Calculated properties

1. In1 P2 S6 in R3, #146: r2SCAN+rVV10 mean phonon frequency (In) 100 cm-1, mean phonon frequency (P) 367 cm-1, mean phonon frequency (S) 231 cm-1
2. potassium bromide in Pm-3m, #221: r2SCAN+rVV10 mean phonon frequency (K) 103 cm-1, mean phonon frequency (Br) 80 cm-1
3. Ca2 Mo1 O6 Y1 in P2$_{1}$/c, #14: r2SCAN+U mean phonon frequency (Ca) 203 cm-1, mean phonon frequency (Y) 197 cm-1, mean phonon frequency (Mo) 254 cm-1, mean phonon frequency (O) 392 cm-1
4. Ge1 Hf2 O8 Zr1 in I-42m, #121: r2SCAN mean phonon frequency (Hf) 156 cm-1, mean phonon frequency (Zr) 229 cm-1, mean phonon frequency (Ge) 295 cm-1, mean phonon frequency (O) 478 cm-1
5. Co2TeO3 in C2/c: r2SCAN+U mean phonon frequency (Co) 191 cm-1, mean phonon frequency (Te) 133 cm-1, mean phonon frequency (O) 412 cm-1
6. Ca(SCN)$_{2}$·4H$_{2}$O in P3$_{2}$21, #154: r2SCAN+rVV10 mean phonon frequency (Ca) 201 cm-1, mean phonon frequency (C) 752 cm-1, mean phonon frequency (O) 373 cm-1, mean phonon frequency (N) 538 cm-1, mean phonon frequency (H) 1637 cm-1, mean phonon frequency (S) 229 cm-1
7. Ag1 Au2 O4 in I4$_{1}$/a, #88: r2SCAN mean phonon frequency 325 cm-1, Debye temperature of the mean phonon frequency 624 K, widest phonon gap 68 cm-1, zero point energy 60.4 meV/atom, isochoric specific heat at 298 K 0.243 J/(g K)
8. η-trimanganese dinitride in I4/mmm, #139: r2SCAN mean phonon frequency (Mn) 213 cm-1, mean phonon frequency (N) 459 cm-1
9. Co1 S5 U2 in C2/c, #15: r2SCAN mean phonon frequency 185 cm-1, Debye temperature of the mean phonon frequency 354 K, widest phonon gap 0 cm-1, zero point energy 34.4 meV/atom, isochoric specific heat at 298 K 0.265 J/(g K)
10. Nb5 P4 Pd4 in I4/m, #87: r2SCAN mean phonon frequency (Nb) 169 cm-1, mean phonon frequency (Pd) 145 cm-1, mean phonon frequency (P) 318 cm-1
11. B1 O8 P2 Rb1 Zn1 in P-1, #2: r2SCAN mean phonon frequency (Rb) 66 cm-1, mean phonon frequency (Zn) 189 cm-1, mean phonon frequency (B) 838 cm-1, mean phonon frequency (P) 652 cm-1, mean phonon frequency (O) 546 cm-1
12. zirconium pyroarsenate in C2/c, #15: r2SCAN mean phonon frequency (Zr) 225 cm-1, mean phonon frequency (As) 333 cm-1, mean phonon frequency (O) 463 cm-1